C_Si + F near the 4H-SiC/SiO2 interface (polar faces) (distance from interface 1 3.2 Å, within 4H-SiC, (0001) Si-face in contact with SiO2) was studied in HSE (remark: one site in one model; its depth differs with its charge; not checked against measurements), where its binding energy (positive if bound) relative to interstitial F 7.3 Å into the 4H-SiC (Fermi level at mid-gap of 4H-SiC) equals 1.32 eV and its binding energy (positive if bound) relative to interstitial F 7.3 Å into the 4H-SiC (Fermi level at the CBM of 4H-SiC) equals 0.04 eV.